First-principles data

Rh2AgCu3 (#123) by PBEsol (remark: without LO-TO splitting) -> maximum zone-center phonon frequency (no LO-TO splitting) 257 cm^-1
InGa3BP5 (#160) by MACE-MPA-0 (machine-learned potential) (remark: without LO-TO splitting) -> maximum zone-center phonon frequency (no LO-TO splitting) 577 cm^-1
SbPSe (#129) by PET-OMat-S (machine-learned potential) (remark: without LO-TO splitting) -> maximum zone-center phonon frequency (no LO-TO splitting) 166 cm^-1
Sr3CaO4 (#65) by MACE-MPA-0 (machine-learned potential) (remark: without LO-TO splitting) -> maximum zone-center phonon frequency (no LO-TO splitting) 435 cm^-1
Fe2Se3O12 (#14) by CHGNet 0.3.0 (machine-learned potential) (remark: not the ground state; without LO-TO splitting) -> maximum zone-center phonon frequency (no LO-TO splitting) 807 cm^-1
Cd3SnSe4 (#121) by PET-OMat-S (machine-learned potential) (remark: without LO-TO splitting) -> maximum zone-center phonon frequency (no LO-TO splitting) 162 cm^-1
C18H12N6NiS4 (#2), at a pressure of 1 GPa by r2SCAN+D3(BJ) (remark: without LO-TO splitting) -> maximum zone-center phonon frequency (no LO-TO splitting) 3402 cm^-1
Ba4Rh2Au2CN (#139) by MACE-MPA-0 (machine-learned potential) (remark: without LO-TO splitting) -> maximum zone-center phonon frequency (no LO-TO splitting) 648 cm^-1
Sr2NCl (#166), with the lattice vectors of Ca2NCl by PBEsol (remark: without LO-TO splitting) -> maximum zone-center phonon frequency (no LO-TO splitting) 467 cm^-1
Lu3NbO7 (#63), with the lattice vectors of La3NbO7 by r2SCAN (remark: without LO-TO splitting) -> maximum zone-center phonon frequency (no LO-TO splitting) 847 cm^-1
Sc2MnTiO6 (#146) by rigid-ion Morse (force field) (remark: without LO-TO splitting) -> maximum zone-center phonon frequency (no LO-TO splitting) 764 cm^-1
Sr2AgO2I (#166) by PBEsol (remark: without LO-TO splitting) -> maximum zone-center phonon frequency (no LO-TO splitting) 541 cm^-1
IrRh2Fe3Co2 (#69) by MACE-MPA-0 (machine-learned potential) (remark: without LO-TO splitting) -> maximum zone-center phonon frequency (no LO-TO splitting) 222 cm^-1
UReB3 (#194), +1.6% uniaxial strain parallel to [11-20] by MACE-MPA-0 (machine-learned potential) (remark: without LO-TO splitting) -> maximum zone-center phonon frequency (no LO-TO splitting) 850 cm^-1
Rb2AsGeH (P21/m) by PET-MAD-S 1.6 (machine-learned potential) (remark: without LO-TO splitting) -> maximum zone-center phonon frequency (no LO-TO splitting) 1620 cm^-1
YGa3 (#221), -2% isotropic strain within the (001) plane by PET-MAD-S 1.6 (machine-learned potential) (remark: without LO-TO splitting) -> maximum zone-center phonon frequency (no LO-TO splitting) 209 cm^-1
BaSrCo4C4 (I422) by MACE-MPA-0 (machine-learned potential) (remark: without LO-TO splitting) -> maximum zone-center phonon frequency (no LO-TO splitting) 864 cm^-1
KTlIn2Cl4 (#10) by r2SCAN (remark: without LO-TO splitting) -> maximum zone-center phonon frequency (no LO-TO splitting) 153 cm^-1
InGa4AlSb6 (#25) by PET-MAD-S 1.6 (machine-learned potential) (remark: without LO-TO splitting) -> maximum zone-center phonon frequency (no LO-TO splitting) 323 cm^-1
MnRu8Pt2Pd (#38) by MACE-MPA-0 (machine-learned potential) (remark: not the ground state; without LO-TO splitting) -> maximum zone-center phonon frequency (no LO-TO splitting) 187 cm^-1
ZrScP4 (#191) by PBEsol (remark: without LO-TO splitting) -> maximum zone-center phonon frequency (no LO-TO splitting) 266 cm^-1
Sn3S5Te (#157) by PET-MAD-S 1.6+D3(BJ) (machine-learned potential) (remark: without LO-TO splitting) -> maximum zone-center phonon frequency (no LO-TO splitting) 332 cm^-1
USi3 (Pm-3m), +1.5% biaxial strain in the (001) plane by r2SCAN (remark: without LO-TO splitting) -> maximum zone-center phonon frequency (no LO-TO splitting) 305 cm^-1
Be2GeSiBi4 (#82) by PET-OMat-S (machine-learned potential) (remark: without LO-TO splitting) -> maximum zone-center phonon frequency (no LO-TO splitting) 448 cm^-1